DFT results

adsorbed Si atom on C49 HfSi₂(021) with Si termination, unreconstructed surface / PBEsol + transition-state theory with r2SCAN vibrations (remark: the same calculation in r2SCAN missed its lab check on pure metals' adatoms; a lower path may exist; another, rearranged cut of this plane is lower; this ideal face wouldn't be stable in equilibrium) / log10[Dd (cm²/s)] across [100] at T = 300 °C: -12.2
the Σ3 (111)[1-10] symmetric tilt grain boundary (coherent twin) in fcc Cu / PBEsol + Landauer transport (remark: the same calculation in r2SCAN missed its lab check) / resistance-area product: 0.0287 fΩ m² / R̄: 3.10 % / areal Landauer conductance: 1.080 ×10¹⁵ S/m²
gas-phase dissociative electron attachment e⁻ + ZnH(OMe) → Zn(OMe) + H⁻ / ωB97M-V//ωB97X-D3(BJ) (remark: not checked against measurements) / 0 K thermochemical threshold energy: 2.72 eV
beta-silicon nitride, O interstitial defect (Oᵢ), -2 charge state, 1 × 10²⁰ defects per cm³, excluding scattering by free carriers, isotropic average / r2SCAN + T-matrix and Boltzmann transport (remark: this method missed its lab check on dopants that give free carriers; the defect's scattering is probably a little low; this method makes the pure crystal's conductivity far too high) / κph at T = 200 K: 174 W/m-K / κph at T = 400 K: 85.2 W/m-K / κph at T = 600 K: 58.1 W/m-K
rhodium silicide (space group Pnma), Si vacancy (V_Si) / r2SCAN + dilute-defect thermodynamics with r2SCAN vibrations (remark: this method missed its lab check on diffusion in compounds) / log10 of the equilibrium defect concentration per lattice site at 400 °C in the stoichiometric crystal: -15.6 / log10 of the equilibrium defect concentration per lattice site at 400 °C with 0.2 at.% excess Rh: -5.8 / log10 of the equilibrium defect concentration per lattice site at 400 °C with 0.2 at.% excess Si: -24.5
gas-phase dissociative electron attachment e⁻ + InH2Ph → InH2 + Ph⁻ / PBE0-D3(BJ)//ωB97X-D3(BJ) (remark: not checked against measurements) / 0 K thermochemical threshold energy: 2.15 eV
freestanding ZrO₂ membrane with (001) faces and 7 cation layers, derived from the polar oIII polymorph (Pca2_1), polar axis ∥ c, adsorbate-free, P+ and P− faces refer to the as-cut slab / r2SCAN+rVV10 (remark: not checked against measurements) / parent-crystal ΔE vs. bulk monoclinic (P21/c): 34.8 meV per cation
substitutional Zn on the Ta site in amorphous Ta₄N₅, unweighted average over sites / RPBE on r2SCAN geometries (remark: not checked against measurements; a learned potential made the glass; only 1 site gave a value; sites were chosen for an easy hop of the host's atom) / hopping barrier to a neighbouring vacant Ta site: 0.37 eV / Ea(vacancy hop) − Ea(Ta self-hop), from barrier difference minus vacancy binding: -0.48 eV